Calculated properties

AM05 run on LaZnGa3 (P-1), neutral point defect La(Zn), 30-atom cell finished: electronic density of states near the Fermi level (within about 0.4 eV) = 0.346 states/eV per atom
r2SCAN+SOC run on Mg2NiGa8 (Cmmm) finished: electronic density of states near the Fermi level (within about 0.4 eV) = 0.335 states/eV per atom
OFR2 run on FeSi-type PtAl, point defect Ag(Pt), 1 in 16 finished: electronic density of states near the Fermi level (within about 0.4 eV) = 0.130 states/eV per atom
MS-PBEl run on Ta2AlC MAX phase, point defect Pb(Ta), 1 in 16 finished: electronic density of states near the Fermi level (within about 0.4 eV) = 0.339 states/eV per atom
LDA+U run on SmRu2P2 (I4/mmm) finished: electronic density of states near the Fermi level (within about 0.4 eV) = 0.570 states/eV per atom, spin polarisation in the vicinity of the Fermi level = 40.15 %, maximum spin magnetic moment on a single atom = 5.651 Bohr magnetons
vdW-DF2 run on Pd2Si (palladium silicide) (P4/nmm) finished: electronic density of states near the Fermi level (within about 0.4 eV) = 0.187 states/eV per atom
rev-vdW-DF2 run on Co4InSe8 (I-4m2), point defect Te(Se) (3-fold site), 1 in 16 finished: electronic density of states near the Fermi level (within about 0.4 eV) = 0.632 states/eV per atom
r2SCAN+rVV10 run on Zr4InN (P2/m) (remark: doubtful: the average over energy may be far from the value at the Fermi level itself, and can even change the other way) finished: electronic density of states near the Fermi level (within about 0.4 eV) = 0.669 states/eV per atom
HSE run on ordered Hf0.5Zr0.5N (P-6m2), neutral point defect Va(Zr), 48-atom cell finished: electronic density of states near the Fermi level (within about 0.4 eV) = 0.206 states/eV per atom
r²SCAN run on Co2Ni3Si10 (I4/mmm), Ge substituting for Si (site 1 of 3), 5% Ge finished: electronic density of states near the Fermi level (within about 0.4 eV) = 0.161 states/eV per atom
GGA-PBEsol run on PdNi4In (F-43m), point defect Pb(In), 1 in 4 finished: electronic density of states near the Fermi level (within about 0.4 eV) = 1.188 states/eV per atom
HSE run on SrIr2GaSn (P4/nmm), neutral point defect Va(Ir) (4-fold site), 30-atom cell finished: electronic density of states near the Fermi level (within about 0.4 eV) = 0.399 states/eV per atom
AM05 run on NbMoSi (P-62m), point defect Mn(Mo), 16.7% Mn finished: electronic density of states near the Fermi level (within about 0.4 eV) = 0.435 states/eV per atom
r2SCAN+SOC run on LaOs2GaCuC (P4mm) finished: electronic density of states near the Fermi level (within about 0.4 eV) = 0.428 states/eV per atom
r2SCAN+SOC run on Ba6IrO2 (C2/m), point defect La(Ba) (next to 3 O), 1 in 18 finished: electronic density of states near the Fermi level (within about 0.4 eV) = 0.684 states/eV per atom
OFR2 run on Ag4Cu3Pd3 (Cmmm) finished: electronic density of states near the Fermi level (within about 0.4 eV) = 0.343 states/eV per atom